First-principles data

Calculations on O4SiV2 (space group Pnma) with DFT-r2SCAN (remark: the magnetic order is undecided) yield a total magnetic moment per atom of 0.0 μB per atom.

Calculations on F8Ge2Ti (space group Pc) with derived from HSE06, and from the study of self-trapping (r²SCAN+rVV10, with the carrier's self-interaction removed), with any spin-orbit correction yield a computed bandgap with any SOC correction, minus the depth of the hole polaron level of 1.23 eV.

With r²SCAN+rVV10, we obtain for Bi4Rh3 (space group C2/m) a total magnetic moment per atom of 0.0 μB per atom.

With r²SCAN+U+rVV10, we obtain for Cr12Ge6O27Cl4F2 (space group C2) an enthalpy of formation of -2.1 eV/atom.

With derived from HSE06, and from the study of self-trapping (r²SCAN+rVV10, with the carrier's self-interaction removed), we obtain for K2SSe2Sn (space group C2/m) a computed band gap minus the self-trapped hole level depth of 1.16 eV.

With r²SCAN+rVV10, we obtain for Mo2N6Pd2Ta5 (space group P3m1) a total magnetic moment per atom of 0.0 μB per atom.

Calculations on BeCa7F48Mg16(010) (space group Cm) with DFT-r2SCAN yield a surface energy γ of 0.7 J m⁻².

Calculations on Sr3SnSe4 (space group I-43m) with DFT-r2SCAN yield a total magnetic moment per atom of 0.0 μB per atom.

Calculations on CsSrI3 (space group Cmcm) with r²SCAN+U, at the ground state's structure yield an estimated energy of the trivalent cerium 5d state below the bottom of the conduction band of 1.82 eV.

Calculations on ClCs2F4O2Ta (space group Cmc21) with derived from HSE06, and from the study of self-trapping (r²SCAN+rVV10, with the carrier's self-interaction removed), with any spin-orbit correction yield a computed bandgap with any SOC correction, minus the depth of the hole polaron level of 2.15 eV.

With DFT-r2SCAN, we obtain for AgCu4Er (space group F-43m) a crystal density of 10.08 g cm⁻³, a decomposition energy (negative if stable) of -48 meV/atom and a DOS at the Fermi level of 0.56 per eV per atom.

Calculations on AsHf4N4Te (space group P-6m2) with DFT-r2SCAN yield a total magnetic moment per atom of 0.0 μB per atom.

With DFT-PBEsol, we obtain for LiN4TiV2 (space group Cmmm) a B0 of 266 GPa.

With a learned potential, on slabs that it relaxed and DFT didn't, we obtain for Al5O12Sc3 (space group Ia-3d) a ⟨γ⟩_Wulff (MLIP-relaxed slabs, not DFT-relaxed) of 1.98 J m⁻², a percentage area of the dominant form in the equilibrium habit, from slabs optimised with a machine-learned interatomic potential and not DFT of 70 %, a Wulff shape flatness (MLIP-relaxed slabs, no DFT relaxation) of 1, a Wulff shape elongation (MLIP-relaxed slabs, no DFT relaxation) of 1 and a Wulff particle sphericity Ψ (surface slabs relaxed by a machine-learning force field, not DFT) of 0.95.

Calculations on AsLaSe4Sr4(100) (space group I4/m) with r²SCAN+rVV10 yield a surface energy γ of 0.7 J m⁻².

Calculations on SrMg11Ni24O36 (space group Cmmm) with r²SCAN+U yield a crystal density of 5.75 g cm⁻³.

Calculations on Co3Sb4Ta3 (space group I-43d) with r²SCAN+rVV10 yield a cell volume per atom of 17 Å³/atom.

Calculations on Br2Cs2HfI4 (space group P42/mnm) with r²SCAN+rVV10 yield a cell volume per atom of 41 Å³/atom.

With r²SCAN+D4, we obtain for Te2Th (space group Pnma) a B0 of 67 GPa.

Calculations on MgAl2Ta2WN6 (space group Cmcm) with a fit to the RPA's screening (on r²SCAN's bands) yield a screening wavenumber of 1.49 Å⁻¹.

Calculations on InAl2As3 (space group Pmn21) with r²SCAN+rVV10 yield a crystal density of 4.46 g cm⁻³, a decomposition energy (negative if stable) of 19 meV/atom and a cohesive energy per atom of 3.73 eV/atom.

Calculations on NdErB2N4 (space group R32) with DFT-r2SCAN (remark: 4f levels left out) yield a computed band-gap energy of 2.7 eV.

Calculations on MgSc2Se4 (space group Pmma) with DFT-r2SCAN yield a cell volume per atom of 24 Å³/atom.

With DFT-r2SCAN, we obtain for C9N10Ta17 (space group C2/m) an enthalpy of formation of -1.0 eV/atom.